tetragonal La3Co2Si2N3 in I4/mmm, #139 by DFT-r2SCAN -> volume 15.8 A^3/atom
hexagonal Sc3Pt2Sn3 in P-62m, #189 by DFT-r2SCAN -> volume 20.4 A^3/atom
tetragonal Zr3Fe2Ir in P4/mmm, #123 by DFT-r2SCAN -> volume 16.9 A^3/atom
tetragonal MgRh5Al4 in P4/mmm, #123 by DFT-r2SCAN -> volume 13.5 A^3/atom